First-principles data

In₂AlPSb₂(010) in No. 44 (d_slab = 11.0 Å) was studied in GGA-PBE, where its VBM depth below vacuum equals 4.48 eV. Within GGA-PBE, the (11-20) surface of ZnSnN2 in R3m (3.4 Å film) is found to have a VBM depth below vacuum of 5.51 eV. Within RPBE, w-boron nitride(101̄0) in No. 186 (d_slab = 6.6 Å) is found to have a VBM depth below vacuum of 5.72 eV. Within DFT-LDA, the (010) surface of Li2CuO2 in Immm (3.6 Å film) is found to have a VBM depth below vacuum of 3.14 eV. Within vdW-DF-C09, HfSnO₄(010) in No. 30 (d_slab = 9.8 Å) is found to have a VBM depth below vacuum of 7.59 eV. A nanosheet of antimony sulfide in No. 62 (3 layers thick) was studied in HSE06@PBE (remark: doubtful: the step to a band edge, which was taken from another method's bands, may not hold here), where its VBM depth below vacuum equals 5.74 eV. SnPb₂Se₂Te(100) in No. 71 (d_slab = 8.7 Å) was studied in GGA-PBEsol, where its VBM depth below vacuum equals 4.18 eV. The (110) surface of MgHfN2 in I-42d (8.6 Å film) was studied in optB88-vdW, where its VBM depth below vacuum equals 3.88 eV.